Calculated properties

When F on the O site in baddeleyite-type HfO2 (O sublattice position coordinated by 3 Hf atoms, mean separation 2.08 Å, total spin magnetization 0 μB (charge state +1), 1 μB (charge state 0)) is calculated with DD-r2SCAN (remark: from an extrapolated curve; such barriers missed their lab check, and real ones can be far lower), the classical electron-capture energy barrier from the crossing of the configuration-coordinate curves, initial charge +1 is 0.04 eV and the ΔEb for e⁻ capture (Marcus), initial charge state +1 is 0.06 eV. We ran HISS on Pt on the Si site in beta-N4Si3 (N↑ − N↓ equivalent to 1 μB at q = -3 and 0 μB at q = -4) (remark: an unsure charge correction; such barriers missed their lab check, and real ones can be far lower) and found that its classical electron-capture energy barrier from the crossing of the configuration-coordinate curves, initial charge -3 is 0.06 eV and its ΔEb for e⁻ capture (Marcus), initial charge state -3 is 0.02 eV. We ran r2SCAN on Cu on the Ga site in GaN (N↑ − N↓ equivalent to 1 μB at q = -1 and 0 μB at q = -2) (remark: from an extrapolated curve; such barriers missed their lab check, and real ones can be far lower) and found that its classical thermal barrier for hole capture from the 1D configuration-coordinate model, starting charge state -2 is 2.00 eV. When the Sn–Mg complex (Sn_Si–Mg_Si) in low quartz (O2Si) (net magnetization 2 μB (q = +2), 1 μB (q = +1), metastable geometry for q = +1) is calculated with HISS (remark: it has rearranged away from the named sites; the same atoms are lower as another defect; a real capture probably passes through an excited state; such barriers missed their lab check, and real ones can be far lower), the classical thermal barrier for hole capture from the 1D configuration-coordinate model, starting charge state +1 is 0.06 eV and the Marcus barrier for valence-band hole capture by the +1 charge state is 0.06 eV.